DFT results

[r2SCAN meta-GGA] YRu2Ga2B [P4/mmm], neutral ruthenium on the gallium site (Ru_Ga), 24-site supercell: density of states within about 0.4 eV of the Fermi level = 0.447 states/eV per atom
[optB88-vdW] HfTiSe3Te [Pm]: density of states within about 0.4 eV of the Fermi level = 0.321 states/eV per atom
[DFT (PBEsol)] CuGa3As2Se2 [P-4m2], bismuth substitutional on arsenic (Bi_As), sublattice concentration 1/8: calculated gap between filled and empty levels = 0.000 eV
[HISS] Cs2CaI4 [I4/mmm], (100) facet, 12.1 Å slab: calculated band gap = 5.00 eV
[r2SCAN meta-GGA] FeGe2 [I4/mcm], Co substituting for Ge, 1 in 16: substitution energy = 0.50 eV
[r2SCAN meta-GGA] Y5HfN6 [C2/m], neutral yttrium vacancy defect (Vac_Y) (site 3 of 3), 36-atom supercell, referenced to the pure elements: formation energy = 5.14 eV
[HSE06 hybrid DFT] HfCoAl [P31m]: density of states within about 0.4 eV of the Fermi level = 0.501 states/eV per atom
[DFT-LDA] zinc-blende ZnS [F-43m], Ta substituting for Zn, 1 in 27 (remark: doubtful: the moment doesn't fit the electron count, so bands are partly filled on this k-mesh): net spin moment of the cell = 1.252 μB, largest spin moment on one atom = 0.701 μB